Computed values

Si at the Σ19 (116)[1-10] symmetric tilt grain boundary in bcc W (one solute atom per 0.62 nm²) was studied in PBEsol (remark: the same calculation in r2SCAN missed its lab check), where its segregation energy at the most stable site, relative to a substitutional site in bulk W (negative = favorable segregation) equals -2.07 eV.